DFT-r2SCAN run on Cu₂MnFeS₄ [I-42m, no. 121] finished: mass density = 4.11 g/cm³, energy above the convex hull of competing phases = 24 meV/atom, energy of cohesion = 4.04 eV atom⁻¹, D(EF) = 0.55 per eV per atom
r2SCAN+U run on Ba₃Ti₂Tc₂O₁₁ [C2/m, no. 12] finished: mass density = 6.35 g/cm³
DFT-r2SCAN run on SrMnP2 [Cccm] finished: mass density = 3.94 g/cm³, energy of cohesion = 3.75 eV atom⁻¹, D(EF) = 0.114 per eV per atom
r2SCAN+U+rVV10 run on PbMnO3 [R-3] finished: mass density = 7.00 g/cm³